Computed values

formula; space group; case; theory; result
ZrHf3O8; Immm, no. 71; -; SevenNet-0 (machine-learned potential); atomic volume 12.9 A^3/atom
MoWSi4(010) surface; Cmmm, no. 65; 11.7 Å thick film; vdW-DF-cx; DOS within ~0.2 eV of E_F 0.392 states/eV per atom